wurtzite GaN (No. 186), B_Ga–As_N, charge 0, Cs symmetry, local vibrational mode: the 2nd highest of 5
functional: HSE06 at r2SCAN's lattice
remark: may lie within the host's longitudinal optical band
ν_harm: 778 cm^-1

α-cristobalite SiO2(101) with a single-silanol density of 4.9 nm⁻², band of the bend of OH bonded to Si (mixed with the Si-O stretch of OH bonded to Si; motion of the slab's own bonds; the higher in wavenumber of 2 such; one mode per cell) at the reacting site after the step O-HfCl3* + iPrOH → O-HfCl2(OiPr)* + HCl (earlier: HfCl4 binds at O-H and loses Cl as HCl), cell covering 1.6 square nanometres
functional: rev-vdW-DF2
remark: not checked against measurements; the product may have lower forms
IR intensity per cell with the field normal to the surface: 0.0 km/mol

cubic Mo (No. 229), interstitial O paired with Ag substituting for Mo, supercell size: 108 sites
functional: DFT-r2SCAN
distance between the silver and oxygen atoms in the most energetically favorable arrangement found: 2.61 Å

conversion of surface-bound CH3CH2OH to surface-bound CH3CH2O and one H adatom on Ru(0001) with acac preadsorbed at an areal density of 2.5 nm⁻², 1.59 nm² cell, acac: acetylacetonate
functional: harmonic transition-state theory on rev-vdW-DF2
remark: this method missed its lab check on clean surfaces' barriers; an adsorbed state may be short-lived; the barrier may be too high, as the path starts above the reactants' lowest state
log10(k_rev/s⁻¹) at 300 °C, per site at unit coverages: 2.1

4H-SiC (P63mc), F on C's site next to Sc on Si's site, in its lowest form at each charge
functional: DFT-r2SCAN
remark: its two charges lie on unlike sites or axes; not checked against measurements
(1+/0) thermodynamic transition level above the valence band edge: 1.25 eV
linear pressure coefficient of ε(+1/0) − E_VBM: 9 meV/GPa
linear pressure coefficient of E_CBM − ε(+1/0): -6 meV/GPa

N_O in amorphous Ga-Zn oxide (Ga:Zn = 5:1), O site originally coordinated by three Ga atoms at 1.84, 1.86 and 2.01 Å
functional: DD-PBE0
remark: a learned potential made the glass; not checked against measurements, and a related check on crystals missed; a single hole may be bound too weakly; one site in one model; may include the glass's own relaxation; includes a lasting rearrangement of the glass
donor ionization energy (1+/0): 2.59 eV
(1+/0) thermodynamic transition level above the valence band edge: 2.29 eV

bare NiSi(010), in the setting Pnma, whose b is the shortest axis, C atom (bonded to H and 2 C, and to Si of the surface; one of 2 alike) of intact adsorbed CpH, coverage 0.89 per nm²
functional: PBEsol ΔSCF on r2SCAN+rVV10 geometries
remark: not checked against measurements; the thin slab distorts; the surface is metastable, as it has a lower form
core-level C 1s binding-energy shift (relative to C bonded to H and 2 C in gaseous CpH, C-C 1.35 to 1.49 Å, after adding the adsorbate-free surface's work function): -1.29 eV

the gas-phase dissociative electron attachment e⁻ + Ta(NtBu)Cl → TaCl⁻ + NtBu
functional: CCSD(T)//ωB97X-D3(BJ)
remark: not checked against measurements; includes a large, rough spin-orbit shift
thermodynamic threshold (T = 0 K): 4.90 eV

orthorhombic LuAlSi (No. 63)
functional: DFT-HSE06
remark: not checked against measurements
areal ballistic conductance for transport normal to the (111) plane: 0.455 ×10¹⁵ S/m²
orientation-averaged ballistic conductance per unit area: 0.402 ×10¹⁵ S/m²

N on O's site near the interface of amorphous SiO2 on amorphous InGaZnO4 (model 2), within non-crystalline InGaZnO4, 1.5 Å from interface no. 1
functional: DFT-r2SCAN
remark: one site in one model; the glass itself may hold the carrier; the defect moves or rebonds away from this site; includes a wider rearrangement of the stack; a lower state of another sort isn't counted; an unsure charge correction; the same calculation in HSE06 missed its lab check
thermodynamic transition level ε(+5/+4) relative to the valence band maximum of amorphous InGaZnO4: 0.71 eV

gaseous CoS2, name: cobalt disulfide
functional: binary-encounter-Bethe (BEB) theory on G0W0 levels//ωB97X-D3(BJ)
remark: not checked against measurements; a ground state's spin is unsure
total ionisation cross section σ_ion for 70 eV electrons: 11.0 Å²
total ionisation cross section σ_ion for 100 eV electrons: 10.6 Å²
total ionisation cross section σ_ion for 200 eV electrons: 8.54 Å²
total ionisation cross section σ_ion for 500 eV electrons: 5.21 Å²
total ionisation cross section σ_ion for 1000 eV electrons: 3.23 Å²

B1 MgO, Re_Mg center, defect charge -1, concentration 1e20 cm⁻³, carrier-phonon scattering not included
functional: PBEsol (partly with r2SCAN force constants) + T-matrix and Boltzmann transport
remark: the same calculation in r2SCAN missed its lab check on dopants that give free carriers
κ_lat at room temperature with the defects modeled as pure mass disorder: 42.1 W m-1 K-1